Calculated properties

LaCu2GaGe (I4mm)
functional: DFT-PBEsol
ab-plane ρ × λ: 14.01 10⁻¹⁶ Ω m²
ρ$_{0}$ × λ (∥ c): 11.19 10⁻¹⁶ Ω m²
Hill-averaged Poisson ratio: 0.298
polycrystalline longitudinal elastic wave velocity v$_{l}$: 4.646 km/s
polycrystalline transverse sound velocity: 2.491 km/s
Θ$_{D}$ (elastic): 317.6 K

Si$_{2}$CGe (P3m1, no. 156), +2.4% biaxial strain in the (0001) plane, other dimensions held
functional: DFT-PBEsol
ab-plane ρ × λ: 19.41 10⁻¹⁶ Ω m²
energy difference ΔE with respect to the unstrained lattice: 11.49 meV/atom
average in-plane normal stress (+ tensile, − compressive): 5.038 GPa

AuSb (P6$_{3}$/mmc, no. 194)
functional: DFT-r2SCAN
ab-plane ρ × λ: 9.983 10⁻¹⁶ Ω m²
ρ$_{0}$ × λ (∥ c): 8.413 10⁻¹⁶ Ω m²

Al$_{2}$Cu$_{3}$Y (P6/mmm, no. 191)
functional: DFT-PBEsol
ab-plane ρ × λ: 12.03 10⁻¹⁶ Ω m²
ρ$_{0}$ × λ (∥ c): 11.10 10⁻¹⁶ Ω m²
Hill-averaged Poisson ratio: 0.259
polycrystalline longitudinal elastic wave velocity v$_{l}$: 5.759 km/s
polycrystalline transverse sound velocity: 3.284 km/s
Θ$_{D}$ (elastic): 436.1 K

CuMo$_{2}$Nb (P4/mmm, no. 123)
functional: DFT-r2SCAN
ab-plane ρ × λ: 7.464 10⁻¹⁶ Ω m²
ρ$_{0}$ × λ (∥ c): 7.557 10⁻¹⁶ Ω m²

InIr$_{2}$Ti (P4/mmm, no. 123), on the lattice of ScIr2In
functional: DFT-PBEsol
ab-plane ρ × λ: 75.58 10⁻¹⁶ Ω m²
ρ$_{0}$ × λ (∥ c): 6.107 10⁻¹⁶ Ω m²

CdPt$_{3}$ (P-6m2, no. 187)
functional: DFT-r2SCAN
ab-plane ρ × λ: 5.599 10⁻¹⁶ Ω m²
ρ$_{0}$ × λ (∥ c): 11.02 10⁻¹⁶ Ω m²

Zn$_{3}$Ag$_{2}$Mg (P6/mmm, no. 191)
functional: DFT-PBEsol
ab-plane ρ × λ: 11.82 10⁻¹⁶ Ω m²
ρ$_{0}$ × λ (∥ c): 10.12 10⁻¹⁶ Ω m²
Hill-averaged Poisson ratio: 0.297
polycrystalline longitudinal elastic wave velocity v$_{l}$: 4.503 km/s
polycrystalline transverse sound velocity: 2.421 km/s
Θ$_{D}$ (elastic): 314.5 K

CuV$_{3}$Hf$_{2}$ (R-3m, no. 166)
functional: DFT-PBEsol
ab-plane ρ × λ: 9.600 10⁻¹⁶ Ω m²
ρ$_{0}$ × λ (∥ c): 12.46 10⁻¹⁶ Ω m²
Hill-averaged Poisson ratio: 0.313
polycrystalline longitudinal elastic wave velocity v$_{l}$: 4.967 km/s
polycrystalline transverse sound velocity: 2.591 km/s
Θ$_{D}$ (elastic): 346.9 K

Ga$_{2}$LiGe (P4/mmm, no. 123)
functional: DFT-r2SCAN
ab-plane ρ × λ: 8.554 10⁻¹⁶ Ω m²
ρ$_{0}$ × λ (∥ c): 6.523 10⁻¹⁶ Ω m²
Hill-averaged Poisson ratio: 0.361
polycrystalline longitudinal elastic wave velocity v$_{l}$: 3.827 km/s
polycrystalline transverse sound velocity: 1.783 km/s
Θ$_{D}$ (elastic): 234.5 K

GaAgPd$_{2}$ (P4/mmm, no. 123)
functional: r2SCAN+rVV10
ab-plane ρ × λ: 12.20 10⁻¹⁶ Ω m²
ρ$_{0}$ × λ (∥ c): 9.507 10⁻¹⁶ Ω m²

Al$_{3}$Zn (P-6m2, no. 187)
functional: BEEF-vdW
ab-plane ρ × λ: 5.902 10⁻¹⁶ Ω m²
ρ$_{0}$ × λ (∥ c): 5.681 10⁻¹⁶ Ω m²

AlIrTa (I4mm, no. 107)
functional: r2SCAN+D3(BJ)
ab-plane ρ × λ: 12.07 10⁻¹⁶ Ω m²
ρ$_{0}$ × λ (∥ c): 9.999 10⁻¹⁶ Ω m²

PtRh (R-3m, no. 166)
functional: DFT (LDA)
ab-plane ρ × λ: 3.471 10⁻¹⁶ Ω m²
ρ$_{0}$ × λ (∥ c): 3.335 10⁻¹⁶ Ω m²

Ag2SbTe (P-6m2)
functional: DFT-PBEsol
ab-plane ρ × λ: 11.64 10⁻¹⁶ Ω m²
ρ$_{0}$ × λ (∥ c): 9.329 10⁻¹⁶ Ω m²
Hill-averaged Poisson ratio: 0.395
polycrystalline longitudinal elastic wave velocity v$_{l}$: 3.550 km/s
polycrystalline transverse sound velocity: 1.479 km/s
Θ$_{D}$ (elastic): 173.9 K

Zr3Au (P4/mmm)
functional: DFT-r2SCAN
ab-plane ρ × λ: 17.31 10⁻¹⁶ Ω m²
ρ$_{0}$ × λ (∥ c): 27.16 10⁻¹⁶ Ω m²